First-principles data

1. Ni7Zn intermetallic (Fm-3m, no. 225): phonons alone in PBEsol, with the spins held in order, at 300 K phonon-limited electron MFP at 300 K 37.0 nm, ρph(300 K) 3.27 uOhm cm
2. HgS (C2/c), temperature: 300: r2SCAN+rVV10 c-axis lattice thermal conductivity at 300 K from the Boltzmann transport equation with r2SCAN 2.71 W m-1 K-1
3. potassium protactinium oxide KPaO3 (R-3c, no. 167): r2SCANh, of the electrons alone, at long wavelengths optical birefringence 0.001, refractive index n 1.972
4. ZrTe2 (R-3m): r2SCAN+D4, from the optical spectrum plasma frequency ωp of the free electrons 1.63 eV
5. Ag2HgGeTe3S (001) surface (Cm, no. 8): r2SCAN+rVV10 (remark: may be polar) surface energy 0.66 J/m²
6. Na3SbSe3 (P213): r2SCAN+rVV10 volume per atom 25.4 Å3/atom
7. titanium dioxide-II (Pbcn, no. 60): HSE06, on the structure from r2SCANh electronic contribution to the relative permittivity at the HSE06 level 5.91 [experiment: TiO2 (rutile, P42/mnm): electronic permittivity = 7.37 (weighted mean over directions)]
8. magnesium scandium sulfide MgSc6S8 (Fm-3m, no. 225): r2SCAN+rVV10 net spin moment 0.00 Bohr magnetons per atom
9. hafnium aluminum arsenide HfAlAs (P4/nmm, no. 129): PBEsol mass per unit volume 8.55 g/cm3, energy relative to competing phases 179 meV atom⁻¹, total DOS at the Fermi energy 0.49 per eV per atom
10. Pt(SO4)2 (platinum(IV) sulfate) (C2/m, no. 12): DD-r2SCANH with spin-orbit coupling calculated band gap Eg 5.11 eV
11. Ca2Ta2O7 (Fd-3m): G0W0 with the Bethe-Salpeter equation (from r2SCAN) calculated optical gap E_opt from G_0W_0 plus the Bethe-Salpeter equation 4.30 eV, energy of the lowest-lying direct excitonic state at the G₀W₀+BSE level 4.30 eV, calculated binding energy of the exciton associated with the optical gap 0.32 eV
12. (S12)(CO2) (R-3m, no. 166): the Bethe-Salpeter equation for an X-ray absorption spectrum (on r2SCAN's bands) σ_abs at the first O K-edge XAS peak (BSE) 6.35 Mb
13. MgGaAlO4 (P4122), (110) surface: r2SCAN surface energy 1.50 J/m²
14. lithium gallium germanide Li3Ga3Ge (P-4m2, no. 115): r2SCAN B0 52 GPa
15. hafnium tantalum silicide HfTaSi (Fmmm, no. 69): r2SCAN formation enthalpy -0.70 eV per atom
16. calcium platinum hydride Ca2PtH2 (P-3m1, no. 164): HSE06 calculated direct gap Eg^dir 0.89 eV, mass per unit volume 5.12 g/cm3
17. sodium bismuth oxide Na12Bi4O11 (Cm, no. 8): r2SCAN+rVV10 G 28 GPa, Young's modulus of elasticity 69 GPa
18. LiGeB3 (Pa-3, no. 205): r2SCAN r2SCAN-calculated ε_inf 7.46
19. LiAgCuAlSe4 (I-4, no. 82): r2SCAN+rVV10 1064 nm reflectivity contrast between light polarizations 12 points
20. GeSiB23As23 (Cm, no. 8): r2SCAN+rVV10 volume per atom 13.9 Å3/atom
21. Ag2CdGeTe4 (I-4, no. 82): HSE06 calculated band gap Eg 0.82 eV
22. In4Te2S (Pnnm), temperature: 600, bands: hse06: Boltzmann transport at a constant relaxation time (r2SCAN's bands fitted to HSE06's, with spin-orbit coupling) intrinsic (undoped) thermoelectric power at 600 K -163 uV/K
23. magnesium nickel oxide MgNi3O7 (P-1, no. 2): HSE06 calculated direct gap Eg^dir 2.74 eV
24. MgBr2 (magnesium bromide) (P4_2/mnm, no. 136): G0W0@r2SCAN (with r2SCAN's spin-orbit coupling added) smallest direct bandgap in single-shot GW (G₀W₀) with spin–orbit effects 5.93 eV, calculated G₀W₀+SOC gap difference Eg(direct) − Eg(fundamental) 0.00 eV